Calculated properties

| compound | space group | theory | result |
|---|---|---|---|
| BiHfPd | P-62m, #189 | N12 | atomic volume 20.4 A^3/atom |
| Ag2In2SSeTe2 | C2, #5 | DFT (r2SCAN) | CBM effective mass 0.08 m_0 |